Within HISS, the Pt_Ga defect in zinc-blende gallium phosphide (space group F-43m, No. 216) (net spin 2 μB at charge +1 and 3 μB at charge 0) (remark: the spin is unsure; this method missed its lab check) is found to have a (+/0) CTL above the VBM of 0.32 eV and a (+/0) CTL below the CBM of 2.23 eV.
the reaction SiH3Cl* → SiH2Cl* + H* on Co/Si-terminated CoSi(100) precovered with 3.4 CO per nm² (1.17 nm² cell) was studied in rev-vdW-DF2 (remark: this method missed its lab check on clean surfaces' barriers; it may split as it lands), where its E_a from the adsorbed reactant equals 0.33 eV.
P at the Cu(111)/Al-terminated wurtzite AlN(0001) coincidence interface (one solute atom per 0.72 nm², matched at 13:9 surface cells, rotated by 13.9°, AlN strained by -2.2% and -2.2%) was studied in r2SCAN (remark: this method missed its lab check; an idealized interface, with no sites tried inside the AlN; the conductor would break within itself first), where its Rice-Wang change in work of separation per solute atom, solute on the Cu fracture surface (negative if embrittling) equals -0.11 eV and its W_sep(segregated) − W_sep(clean), solute on the Cu free surface equals -0.02 J/m².
Within r²SCAN+rVV10, the reaction Al-N-H* + Ti(NMe2)4 → Al-N-Ti(NMe2)3* + HNMe2 (next cycle's ligand exchange; following N-H* + AlMe3 → N-AlMe2* + CH4 and then N-AlMe2* + NH3 → N-AlMe(NH2)* + CH4 and then N-AlMe(NH2)* + NH3 → N-Al(NH2)2* + CH4; the grafted Al is bonded to one N and two NH2 of the surface) on (0001) face of β-Si3N4 bearing 6.0 NH2 and 6.0 NH per 100 Å² (1.50 nm² cell) (remark: not checked against measurements) is found to have an E(pre-reaction complex) − E(surface) − E(gas-phase reactant) of -0.89 eV, an E_rxn (non-interacting reactants to non-interacting products) of -0.48 eV, an E(adsorbed products before desorption) − E(separated reactants) of -0.79 eV and a gaseous product desorption energy of 0.31 eV.